First-principles data

1. Zr25.9Y10.1Si2.7O39.2N22.1 glass: r2SCAN+rVV10 (remark: a learned potential made the glass) mean Born charge (N) -3.23 e, mean Born charge (O) -2.65 e, mean Born charge (Si) 3.34 e, mean Born charge (Y) 3.96 e, mean Born charge (Zr) 4.88 e
2. Si-Al-Sr-Li-O glass (cation ratio Si:Al:Sr:Li = 63:15:12:10): r2SCAN+rVV10 (remark: a learned potential made the glass) mean Born charge (Al) 2.65 e, mean Born charge (Li) 1.05 e, mean Born charge (O) -1.66 e, mean Born charge (Si) 3.10 e, mean Born charge (Sr) 2.41 e
3. amorphous La56Al44 oxide: r2SCAN+rVV10 (remark: a learned potential made the glass) mean Born charge (Al) 2.65 e, mean Born charge (La) 3.97 e, mean Born charge (O) -2.26 e
4. germanium-tellurium-selenium-sulfur glass (28 at.% Ge, 22 at.% Te, 7 at.% Se and 43 at.% S): r2SCAN+rVV10 (remark: a learned potential made the glass) mean Born charge (Ge) 2.56 e, mean Born charge (S) -1.52 e, mean Born charge (Se) -1.11 e, mean Born charge (Te) 0.04 e
5. amorphous Bi58Hf24Ta18 oxide: r2SCAN+rVV10 (remark: a learned potential made the glass) mean Born charge (Bi) 4.16 e, mean Born charge (Hf) 5.07 e, mean Born charge (O) -2.61 e, mean Born charge (Ta) 6.00 e
6. amorphous Sn71Hf29 oxide: r2SCAN+rVV10 (remark: a learned potential made the glass) mean Born charge (Hf) 4.93 e, mean Born charge (O) -2.20 e, mean Born charge (Sn) 4.17 e
7. La41.5O50.9N7.6 glass: r2SCAN+rVV10 (remark: a learned potential made the glass) mean Born charge (La) 3.99 e, mean Born charge (N) -3.43 e, mean Born charge (O) -2.73 e
8. amorphous Si20Te80: r2SCAN+rVV10 (remark: a learned potential made the glass) mean Born charge (Si) 1.92 e, mean Born charge (Te) -0.48 e
9. Sn-Ga-Mg-O glass (cation ratio Sn:Ga:Mg = 71:16:13): r2SCAN+rVV10 (remark: a learned potential made the glass) mean Born charge (Ga) 3.03 e, mean Born charge (Mg) 2.16 e, mean Born charge (O) -2.05 e, mean Born charge (Sn) 4.07 e
10. Zr-La-Si-Hf-O glass (cation ratio Zr:La:Si:Hf = 44:22:20:14): r2SCAN+rVV10 (remark: a learned potential made the glass) mean Born charge (Hf) 4.76 e, mean Born charge (La) 4.23 e, mean Born charge (O) -2.36 e, mean Born charge (Si) 3.46 e, mean Born charge (Zr) 4.92 e
11. Si26.7Sr8.6Al5.8O35.3N23.6 glass: r2SCAN+rVV10 (remark: a learned potential made the glass) mean Born charge (Al) 2.65 e, mean Born charge (N) -2.19 e, mean Born charge (O) -1.87 e, mean Born charge (Si) 3.05 e, mean Born charge (Sr) 2.50 e
12. amorphous Sn15Se85: r2SCAN+rVV10 (remark: a learned potential made the glass) mean Born charge (Se) -0.50 e, mean Born charge (Sn) 2.82 e